DFT results

At the r²SCAN level, interstitial N diffusion along the (101) twin boundary in MnP-type NiSi (remark: not checked against measurements; some host atoms leave their sites in the lowest form) shows a defect segregation energy with respect to bulk NiSi (negative = bound) of -1.63 eV.